Computed values

Within optB88-vdW, BaYBi [#139] is found to have an electronic density of states near the Fermi level (within about 0.2 eV) of 1.414 states/eV per atom.
The (010) surface plane of W3MoN4 [#31] (11.4 Å thin film) was studied in DFT (r2SCAN), where its electronic density of states near the Fermi level (within about 0.2 eV) equals 0.423 states/eV per atom.
Within hybrid DFT (HSE06), the (0001) surface plane of Ti6Sn2O [#164] (18.9 Å thin film) is found to have an electronic density of states near the Fermi level (within about 0.2 eV) of 0.578 states/eV per atom.
Within BEEF-vdW, HfTi2C3 [I4/mmm] is found to have an electronic density of states near the Fermi level (within about 0.2 eV) of 0.141 states/eV per atom.
Within r2SCAN+rVV10, the (100) surface plane of VSiSb [#129] (7.0 Å thin film) is found to have an electronic density of states near the Fermi level (within about 0.2 eV) of 0.338 states/eV per atom, a spin polarisation near the Fermi level of -56.66 % and a highest spin magnetic moment among all atomic sites of 1.774 Bohr magnetons.
Within r2SCAN+SOC, the (110) surface plane of Ba3Zn4Ge2 [#12] (16.5 Å thin film) is found to have an electronic density of states near the Fermi level (within about 0.2 eV) of 0.580 states/eV per atom.
The (100) surface of TaNbWMo3 [P21/m] (13.5 Å film) was studied in hybrid DFT (HSE06) (remark: doubtful), where its electronic density of states near the Fermi level (within about 0.2 eV) equals 0.504 states/eV per atom.
The (010) surface plane of Hf2TiN [#71] (8.1 Å thin film) was studied in DFT-PBEsol, where its electronic density of states near the Fermi level (within about 0.2 eV) equals 0.792 states/eV per atom.
Within DFT-PBEsol, Sc4NiCu3 [#123] is found to have an electronic density of states near the Fermi level (within about 0.2 eV) of 0.722 states/eV per atom, a polycrystalline shear modulus in the Voigt-Reuss-Hill approximation of 44.78 GPa, a Hill-averaged Young's modulus of 117.4 GPa, a c11 of 153.9 GPa, a c12 of 79.31 GPa and a c13 of 78.95 GPa.
The (10-10) surface plane of NiCu5 [#164] (6.5 Å thin film) was studied in DFT (LDA), where its electronic density of states near the Fermi level (within about 0.2 eV) equals 0.569 states/eV per atom, its spin polarisation near the Fermi level equals -21.80 % and its highest spin magnetic moment among all atomic sites equals 0.302 Bohr magnetons.
Within DFT-PBEsol, a film with its surfaces parallel to the (10-11) planes of CoPt4 (slab thickness ca. 7 Å, Miller indices {733} in the underlying cubic lattice, Ni substitution at the outermost Pt positions) is found to have an electronic density of states near the Fermi level (within about 0.2 eV) of 1.466 states/eV per atom, a spin polarisation near the Fermi level of -29.90 % and a highest spin magnetic moment among all atomic sites of 1.973 Bohr magnetons.
The (110) surface plane of Ca2NiCuSn4 [#38] (7.8 Å thin film) was studied in DFT (LDA), where its electronic density of states near the Fermi level (within about 0.2 eV) equals 0.646 states/eV per atom.